Formula & Symmetry & Case & Method & Remark & Result \\
\hline
cleavage of the PH–OH bond in gas-phase PH(OH) & - & - & B2GP-PLYP-D3(BJ)//ωB97X-D3(BJ) & not checked against measurements & BDE(0 K) 3.74 eV \\
cubic Ir & Fm-3m, no. 225 & [011] step on the (100) surface, unreconstructed, one layer high, from the vicinal (11 -1 1) surface with terraces 14.9 Å wide, for the Ir atom with 10 neighbours within 3.25 Å & GGA-PBEsol & - & displacement Δz from the ideal bulk site along the outward normal of the vicinal surface 0.07 angstrom; average change from bulk in the lengths of bonds to neighboring atoms -0.3 %; centre of gravity of the occupied d states referenced to the Fermi energy -3.37 eV \\
reaction of RhCl(CO)$_{2}$ with CH$_{3}$OH to form Rh(CH$_{3}$O)(CO)$_{2}$ and HCl in the gas phase & - & - & PBE0-D3(BJ)//ωB97X-D3(BJ) & the same calculation in ωB97M-V missed its lab check on transition metals' reaction enthalpies & 298 K reaction enthalpy 78.5 kJ mol⁻¹ \\
elementary step CH$_{3}$CH$_{2}$CHC* + * → CH$_{3}$CHCHC* + H* on Co(0001) & - & - & harmonic transition-state theory on optB88-vdW//rev-vdW-DF2 & the same calculation in rev-vdW-DF2 missed its lab check on barriers & base-10 logarithm of the forward reaction rate constant in s⁻¹ at 200 °C 4.7; base-10 logarithm of the forward reaction rate constant in s⁻¹ at 300 °C 6.1; base-10 logarithm of the forward reaction rate constant in s⁻¹ at 400 °C 7.1; log10 of the backward rate constant in site⁻¹ s⁻¹ at 300 °C and unit coverages 6.5 \\
gaseous ReOF5⁺ & - & doublet, cation of: pentafluorooxorhenium & ωB97X-D3(BJ) & - & min. Hirshfeld spin on one F atom 0.00; maximum Hirshfeld spin population on a single F atom 0.99 \\
the gas-phase reaction VCp2 + NH3 → VCp(NH2) + CpH & - & - & ωB97M-V//PBE0-D3(BJ) & not checked against measurements; the saddle lies below the separated products; the barrier from the reactants' complex may be much higher & enthalpy of activation, ΔH‡, at T = 298 K for a single step, with separated reactants as the zero of enthalpy 165.7 kJ mol⁻¹; Gibbs free energy of activation at 298 K and 1 bar (one step, relative to separated reactants) 201 kJ mol⁻¹; Gibbs free energy of activation at 500 K and 1 bar (one step, relative to separated reactants) 226 kJ mol⁻¹; Gibbs free energy of activation at 700 K and 1 bar (one step, relative to separated reactants) 251 kJ mol⁻¹ \\
gaseous MoH2F3 & - & name: trifluorodihydridomolybdenum & binary-encounter-Bethe (BEB) theory on Hartree-Fock orbitals with an ωB97M-V threshold & not checked against measurements; Hartree-Fock's electronic state may differ from DFT's & total cross section for ionization by electron impact at 10 eV 0.0118 Å²; total cross section for ionization by electron impact at 12 eV 0.127 Å²; total cross section for ionization by electron impact at 15 eV 0.393 Å²; total cross section for ionization by electron impact at 20 eV 1.30 Å²; total cross section for ionization by electron impact at 30 eV 3.70 Å²; total cross section for ionization by electron impact at 50 eV 6.08 Å² \\
bare (0001)-oriented ruthenium surface & - & surface Ru atom (bonded to 9 Ru, and to C of the adsorbate; level with the adsorbate-free surface's top heavy atom; one of 3 alike) beside intact adsorbed benzene, coverage 0.99 per nm² & r2SCAN+rVV10 & - & shortest Ru-Ru bond distance 2.60 angstrom; max. Ru-Ru bond distance 2.76 angstrom; interatomic distance of the Ru-C bond (substrate to adsorbate) 2.15 angstrom \\
a-InGaZnO (In:Ga:Zn = 1:3:2) & - & Ga atom (bonded to 4 O at 1.81 to 1.87 Å) (the lower in coupling of 2 such), defect-free, quenched sample 4 & HSE06 on r2SCAN geometries & such values missed their lab check; a learned potential made the glass & ⁷¹Ga C_Q -11.5 MHz \\
Si$_{0.5}$Ge$_{0.5}$(100) with each Si–Ge dimer capped by OH at Si and H at Ge, alternating sides along the row & - & etch step (*Ge)(*GeH)(*Si)Si(OH) + H2O(g) + H2O(g) → (*Ge)(*GeH)Si(OH)2 + *SiH + H2O(g) (H2O breaking the Si-Si back bond, with a second H2O as the proton's relay), at the Si that starts bonded to O at 1.66, Si at 2.36, Ge at 2.40 and Ge at 2.47 Å, whose 2.36 Å bond breaks, 1.22 nm² cell & r2SCAN+rVV10 & one random arrangement of the alloy & lower bound on the imaginary frequency of the transition state 433 1/cm \\
a-InGaZnO$_{4}$ at a low density of 5.24 g/cm³ & - & O atom (bonded to 1 In, 1 Ga and 1 Zn; 3.82 Å from the defect) at interstitial H (charge -1; as a hydroxyl; nearest metals Ga at 2.3 Å, Zn at 2.6 Å, Ga at 2.7 Å, Ga at 3.0 Å and In at 3.6 Å) & r²SCAN & not checked against measurements; a learned potential made the glass; metals trap two of the electrons, and in HSE06 such forms are almost never as stable as charge +1; without the cell's charged background, about 0.2 eV higher per unit of positive charge; with the core hole its sign may differ & initial-state O 1s core-level binding energy shift relative to the O average in the defect-free film -0.45 eV; initial-state O 1s core-level shift (CLS) from the same atom's binding energy in the pristine structure -1.08 eV \\
bimolecular gas-phase abstraction step H + RuF5 → RuF4 + HF & - & - & PBE0-D3(BJ)//ωB97X-D3(BJ) & the same calculation in ωB97M-V missed its lab check on transition metals' reaction enthalpies & 298 K reaction enthalpy -304.2 kJ mol⁻¹ \\
interstitial Ga in p-OSG (SiCOH), CH3/Si = 2/3 & - & mean over cells' lowest sites & r2SCAN+rVV10 on r2SCAN geometries & not checked against measurements; the glass is a bond-switching model & ε(+1/0) − E$_{v}$ 4.14 eV \\
layered hexagonal (held flat) AlN with Sc on 8.33% of the cation sites & - & clamped to the wurtzite phase's (0001) plane at +3% biaxial strain, one quasi-random Al44Sc4N48 cell & r²SCAN & not checked against measurements & relative energy with respect to the wurtzite film 177.8 meV per formula unit \\
O/Rh(100) with 13.9 O atoms nm⁻² adsorbed on the originally clean surface & - & 1.15 nm² cell & RPBE//r2SCAN+rVV10 & a rebuilt layer, which a real surface needn't reach; r2SCAN+rVV10 missed its lab check on level shifts & work function Φ 6.24 eV; modification-induced work function change, ΔΦ 1.32 eV \\
amorphous SiO$_{2}$ with a surface OH concentration of 4.1 × 10¹⁴ cm⁻² & - & etch step (*O)SiF3 + HCl(g) → *OH + SiClF3(g) (HCl breaking the last Si-O back bond; once the site has reacted with 2 HF), at a site where one Si atom starts bonded to F at 1.56, F at 1.57, F at 1.57, O at 1.60 Å, 1.45 nm² cell & ωB97M-V//r2SCAN+rVV10 & r2SCAN+rVV10 missed its lab check on barriers; one patch of a glass that a learned potential made; one site of one small amorphous model; the surface is metastable, as it has a lower form & intrinsic activation energy (relative to the adsorbed reactant) 1.42 eV; saddle-point energy relative to the separated reactants 1.05 eV; E$_{a}$,rev (from the adsorbed products) 0.90 eV \\
amorphous In-Ga-Zn oxide (In:Ga:Zn = 5:1:3) & - & O atom (neighbours Ga at 1.90 Å (which has 5 O), Zn at 2.16 Å (4 O), In at 2.16 Å (5 O), Zn at 2.17 Å (5 O); 2.49 Å from the defect) at an O vacancy (charge +2; the missing O was bonded to 3 In and 1 Ga; nearest metals In at 2.3 Å, In at 2.3 Å, Ga at 2.5 Å, In at 2.6 Å and In at 3.4 Å) & LAK ΔSCF on r2SCAN geometries & not checked against measurements; a learned potential made the glass; without the cell's charged background, about 0.2 eV higher per unit of positive charge & O 1s chemical shift in binding energy, referenced to the average of all O sites in the defect-free film 0.23 eV \\
S-doped InAs (F-43m, 6.6×10²⁰ cm⁻³, 3.7% of As sites substituted) & - & periodic array of neutral dopants, at the undoped r2SCAN+rVV10 lattice, no spin-orbit coupling & TASK on r2SCAN geometries & the same calculation in HSE06 missed its lab check; the sampled k-points may miss some valleys & absorption-edge blueshift for the pristine host with as many added electrons and a uniform compensating background 1.383 eV; optical effective mass of the undoped host with the same number of electrons added in a jellium background 0.263 m_e; unscreened plasma energy ħω_p of the undoped host at the same electron density in jellium 1.86 eV \\
orthorhombic antipolar HfO$_{2}$ (space group No. 61, Pbca) containing barium on 9.38% of its cation sites and charge-balancing oxygen vacancies on 4.69% of its O sites & - & stress-free, one quasi-random Hf29Ba3O61 cell & r2SCAN+rVV10 & not checked against measurements & calculated bandgap (counting any defect levels) 4.25 eV \\
AlN(10-10), with one NH2 on each top Al and one H on each top N & - & C atom (in C4H10Al; bonded to 2 H, C and Al; one of 2 alike) of the adsorbed product of the step N-H* + AlEt3 → N-AlEt2* + C2H6, coverage 1.08 per nm² & HSE06 ΔSCF on r2SCAN+rVV10 geometries & not checked against measurements; the product may have lower forms & C 1s binding energy shift relative to C bonded to 2 H, C and Al in gas-phase triethylaluminum -1.61 eV \\
180° (10-10) wall in R3c-structured LiNbO$_{3}$ & - & the X wall, at +3% biaxial strain across the polar axis & GGA-PBEsol & - & domain wall thickness 2ξ from a hyperbolic tangent fit 2.3 angstrom \\
the gas-phase dissociative ionization e⁻ + GeF2Br2 → GeF2Br + Br⁺ + 2 e⁻ & - & - & r2SCAN-D4//ωB97X-D3(BJ) & not checked against measurements & thermochemical threshold E$_{th}$(0 K) 15.05 eV \\
Fe substituting for Mo adjacent to V_S in free-standing monolayer 2H-MoS$_{2}$ & - & - & dielectric-dependent range-separated hybrid r2SCAN & such values missed their lab check & ε(+1/0) − E$_{v}$ 0.66 eV; E$_{c}$ − ε(+1/0) 2.09 eV; vacuum-referenced (+1/0) charge transition level -6.00 eV; ε(0/-1) − E$_{v}$ 1.73 eV; E$_{c}$ − ε(0/-1) 1.02 eV; vacuum-referenced (0/-1) charge transition level -4.93 eV \\
Ba-alloyed SrHfO$_{3}$ perovskite with 2 Ba on the Sr sublattice per 8 formula units & - & one quasi-random cell, stress-free, space group P21/m, pseudocubic axes a ≤ b ≤ c, single domain at 0 K and fixed strain & r2SCAN+rVV10 with PBEsol's Born charges and ε∞ & this method missed its lab check & isotropic average of the static dielectric tensor 30.5; a-axis static dielectric constant 30.9; static relative permittivity along the b axis 32.5; static dielectric tensor component ε$_{cc}$ 28.0 \\
the reaction CH3C(CH2)N* → CH3C(CH)N* + H* on Al-terminated Al3Ta(110) & - & - & rev-vdW-DF2 & - & length of the breaking C-H bond in the transition state 1.64 angstrom; magnitude of the TS imaginary frequency with the slab atoms held fixed 1026 1/cm; net atomic Bader charges summed over the adsorbate in the transition state -2.59 e; zero-point energy correction to the forward activation energy -0.20 eV \\
rock-salt Al$_{0.67}$Sc$_{0.33}$N doped with 4.17 at.% La (cation basis) & - & stress-free, one quasi-random Al30Sc16La2N48 cell & GGA-PBEsol & the same calculation in HSE06 missed its lab check & calculated bandgap (counting any defect levels) 0.93 eV \\
cubic RuAl & Pm-3m, no. 221 & [001] step on the (110) surface, unreconstructed, one layer high, from the vicinal (430) surface with terraces 14.7 Å wide, second lowest-energy edge termination in PBEsol at midway chemical potentials, whose least coordinated atom is Ru with 8 neighbours, with 0.5 fewer Al atoms per period than the crystal and its terraces would have & GGA-PBEsol & - & drop in ledge energy per repeat length on geometry optimization 191 meV; number of extra broken bonds per step period relative to the terraces (3.09 Å cutoff) 2; unit cell length along the step edge 2.98 angstrom; step height 2.11 angstrom \\
H_i near the Al$_{2}$SiO$_{5}$/GaN(0001) interface & - & 5.1 Å into the GaN from interface 2, the N face, (000-1), of GaN against Al2SiO5, bonded to 1 Ga + 1 N at charge +1, bonded to 3 Ga at charge -1 & HISS & one site in one model; a metastable level in HSE06; the same calculation in HSE06 missed its lab check & thermodynamic charge transition level ε(0/-1) referenced to the GaN valence band maximum 2.29 eV \\
a-Al$_{2}$O$_{3}$ with an OH site density of 7.2 sites/nm² & - & bis(cyclopentadienyl)dihydridomolybdenum adsorbed on a full inhibitor layer of bis(dimethylamino)dimethylsilane (bound by SiMe2(NMe2)2 + H* → SiC4H12N* + C2H7N; 1.8 per nm²), less one molecule per cell,, 1.11 nm² cell & transition-state theory on ωB97M-V//r2SCAN+rVV10 & not checked against measurements; one patch of a glass that a learned potential made; the slab has a lower form; with estimated vibrations & Arrhenius E$_{a}$ for molecular desorption at 250 °C 1.12 eV; lg(k$_{des}$/s⁻¹), molecular desorption, T = 150 °C 3.6; lg(k$_{des}$/s⁻¹), molecular desorption, T = 250 °C 6.2; lg(k$_{des}$/s⁻¹), molecular desorption, T = 350 °C 7.9 \\
Pt2 cluster adsorbed on clean GaN(10-10) & - & unreacted with the surface & r2SCAN+rVV10 & this method missed its lab check & energy of the heaped or upright form less the flat-lying form 1.77 eV \\
MgAl$_{2}$O$_{4}$ spinel & Fd-3m, no. 227 & Mg-site Ga (GaMg), in the growth that favours it most, with chemical potentials relative to the elements of 0 eV for Ga and -2.66 eV for Mg & r2SCAN with HSE06 band edges & not checked against measurements & charge-state +1 formation energy (E$_{F}$ at the VB maximum) -4.32 eV; charge-state -1 formation energy (E$_{F}$ at the VB maximum) 8.74 eV; defect formation energy E^f for a mid-gap Fermi level -0.73 eV \\
cubic W & Im-3m, no. 229 & H hopping between interstitial positions, no tunneling, under 1 bar of H2, as if the solution stayed dilute and no compound formed & PBEsol + harmonic transition-state theory on rescaled r2SCAN geometries and vibrations & the same calculation in r2SCAN missed its lab check on activation energies & log₁₀[Φ/(atoms m⁻¹ s⁻¹)] at 100 °C 4.7; log₁₀[Φ/(atoms m⁻¹ s⁻¹)] at 400 °C 11.1; log₁₀[Φ/(atoms m⁻¹ s⁻¹)] at 800 °C 14.1 \\